With r2SCAN with a full core hole, we obtain for an O atom (neighbours In at 2.11 Å (which has 5 O), In at 2.16 Å (6 O), In at 2.31 Å (6 O), In at 2.36 Å (6 O)) in amorphous In-Zn-O with In:Zn = 5:1 (sample 3, generated by quenching, no defect introduced, smeared by 1 eV, energy axis anchored to the peak position measured for ZnO) (remark: such values missed their lab check; a learned potential made the glass) a photon energy at which the O K-edge absorption cross section first reaches 0.25 Mb of 531.43 eV, a center of mass of the O K-edge XAS spectrum between 528 and 548 eV of 538.06 eV, an energy of the 1st of 3 peaks in the oxygen K-edge X-ray absorption spectrum of 533.8 eV, a hν at the 2nd of 3 O K-edge absorption maxima of 538.4 eV and an O K-edge photoabsorption peak location (no. 3 of 3) of 543.9 eV.

Calculations on the band of the Hf-O stretch of O bonded to Hf and Y (one mode per cell) at the reacting site after the step Y-O-H* + HfCl4 → Y-O-HfCl3* + HCl (earlier: YCp3 binds at O-H and loses Cp as CpH, then H2O replaces the grafted group's Cp with OH, releasing CpH (twice)) on α-cristobalite SiO2(101) with 4.9 single silanols per nm² (1.6 nm² cell) with DFT-PBEsol (remark: such values missed their lab check in r2SCAN+rVV10; another conformer than in r2SCAN+rVV10; one OH had gained or lost an atom beforehand, which the equation doesn't show; the product may have lower forms) yield a harmonic wavenumber of 838 cm^-1.

Calculations on a bilayer of H-MoSTe (S-Mo-Te from the bottom) on H-MoSTe (Te-Mo-S from the bottom) sliding from AbA BcB to AbA CaC stacking (stacking notation starts at the bottom, capitals mark anions) with optB86b-vdW (remark: not checked against measurements) yield a lattice parameter fixed to that of the isolated monolayer of 3.339 Å, a change in the electrostatic potential step (top vacuum minus bottom vacuum) of 173.1 mV, a switchable 2D polarization (half the absolute change in out-of-plane dipole moment per unit area) of 0.766 pC/m, a C11 (2D, monolayer) of 112.0 N/m and a C12 (2D, monolayer) of 23.7 N/m.

With r2SCAN with semicore states, we obtain for a Ga atom (bonded to 5 O at 1.85 to 1.98 Å) in In-Ga-Zn oxide (amorphous, 1:3:2 metal atomic ratio) (quenched, defect-free, sample ID 8) (remark: such values missed their lab check; a learned potential made the glass) a C_Q(⁷¹Ga) of 6.4 MHz.

With hybrid DFT (HSE06), we obtain for interstitial H in non-crystalline In-Sn oxide of metal ratio In:Sn = 9:1 (sample #6, 153 atoms) (remark: a learned potential made the glass; the activation energy is too high, to judge by measurements on In-Ga-Zn oxides) a macroscopic migration barrier, highest saddle on the easiest long-range path minus deepest-site energy, q = +1 of 1.47 eV.

With transition-state theory on rev-vdW-DF2//r2SCAN+rVV10, we obtain for the reaction O-H* + InMe2(dmp) → O-InMe2* + NMe2Pr (first ligand exchange; dmp = 3-dimethylaminopropyl) on hydroxylated In2O3 (bixbyite) (111), 3.4 bridging OH/nm^2 (1.78 nm² simulation cell) (remark: r2SCAN+rVV10 missed its lab check on barriers; a higher saddle may lie on the way) a log10[k(100 °C)/s⁻¹], starting from the adsorbed state of 2.6, a log10[k(200 °C)/s⁻¹], starting from the adsorbed state of 4.6, a log10[k(300 °C)/s⁻¹], starting from the adsorbed state of 6.0 and a log10[k(400 °C)/s⁻¹], starting from the adsorbed state of 6.9.

With DFT-PBEsol, we obtain for the band of the skeletal bend at Si bonded to C, two O and Si (mixed with the skeletal bend at CH2 bonded to two C; the lower in wavenumber of 2 such; one mode per cell) at the reacting site after the step Si-H* + Si(nPr)(OMe)3 → Si-Si(nPr)(OMe)2* + MeOH on H-passivated Si(100)-2×1 surface made up of H–Si–Si–H dimers (slab model with a cell area of 1.2 nm²) (remark: not checked against measurements; the product may have lower forms; less sure, as it couples to atoms that were held) an IR intensity per cell with the field normal to the surface of 0.0 km/mol.

Calculations on interstitial Cu in TiSi (Pnma) with optB86b-vdW on r2SCAN geometries (remark: not checked against measurements) yield an E_sol(Cu) vs. bulk Cu of 2.55 eV.

Calculations on BAs (F-43m) with C on 6.25% of the B sites (2.3×10²¹ cm⁻³) (periodic array of neutral dopants, at the undoped r2SCAN lattice, no spin-orbit coupling) with DFT (r2SCAN) (remark: not checked against measurements) yield an E_F − E_C (rigid-band approximation, undoped host at the same electron concentration) of 0.440 eV and a Fermi-level DOS of the undoped crystal in the rigid-band approximation (RBA) at the same electron density n of 9.4e+21 per eV per cm³.

Calculations on decomposition of adsorbed CH3C(C)(O)O to adsorbed CH3C(O)O and adsorbed atomic carbon on the Ir(100) surface with rev-vdW-DF2 (remark: this method missed its lab check) yield an energy barrier for the surface reaction from the adsorbed initial state of 0.39 eV.

Calculations on an In atom (bonded to 6 O at 2.08 to 2.53 Å) in amorphous In-Ga-Zn oxide (In:Ga:Zn = 3:2:1) (defect-free, quenched sample 7) with LAK on r2SCAN geometries (remark: such values missed their lab check, which had only other elements; a learned potential made the glass) yield a C_Q(¹¹⁵In) of 227 MHz.

Calculations on aluminum-site silver (AgAl) in AlN (charge 0, spin 1, about C1 symmetry, nucleus: N with 3 Al at 1.88 Å and 1 Ag at 2.17 Å, 3.42 Å from the atom with the most spin) with hybrid DFT (HSE06) yield a ¹⁴N A-tensor eigenvalue of smallest magnitude of -0.09 MHz, a ¹⁴N principal hyperfine coupling constant (middle by magnitude) of 1.06 MHz, a principal ¹⁴N hyperfine coupling constant of largest magnitude of 31.4 MHz and a core-polarization contribution to the ¹⁴N isotropic hyperfine coupling constant of -10.8 MHz.

Calculations on the reaction Al-N + H2 → Al-H + H-N of one molecule with one Al-N bond in amorphous Al3O3N (at one 1.85 Å bond picked as typical, with the attacked Al bonded to 2 O and 2 N, and the leaving N to 4 Al at angles of 85°, 107° and 125° to the bond) with transition-state theory on r2SCAN+rVV10 (remark: not checked against measurements; a learned potential made the glass; other bonds change too; the search is unsure in glasses with a metal; the attacked bond doesn't fully break; no tunnelling or back reaction) yield a log10 of the reaction rate per bond in s⁻¹ at 400 °C, in equilibrium with the gas at 1 bar of -13.8 and a log10 of the reaction rate per bond in s⁻¹ at 900 °C, in equilibrium with the gas at 1 bar of -5.2.

Calculations on a platinum interstitial defect (Pt_i) in WO3 (P2_1/c, #14) with hybrid DFT (HSE06) (remark: this charge state isn't settled) yield a nearest-neighbor Pt-O distance (charge state +6) of 1.95 Å, a nearest-neighbor Pt-O distance (charge state +5) of 1.95 Å, a nearest-neighbor Pt-O distance (charge state +4) of 1.96 Å and a nearest-neighbor Pt-O distance (charge state +2) of 1.97 Å.

With DD-PBE0 on r2SCAN geometries, we obtain for a single Ni impurity atom in glassy SiOₓ with x = 1.75 (charge state q = +1, electron chemical potential at midgap, average over the cells' most stable sites) (remark: not checked against measurements; the glass is a bond-switching model) an E_sol vs. isolated Ni atom of -1.17 eV.

Calculations on gaseous PtH2(cod) (cod: 1,5-cyclooctadiene) with ωB97X-D3(BJ) yield a μ of 4.55 D.